First-principles data

At the LDA level, SnPbGe10 (Cm) (remark: doubtful: it includes the strain energy of another functional's geometry) shows a ΔH_mix relative to SnGe5 (P3m1) and PbGe5 (P3m1) of 1.026 meV atom⁻¹.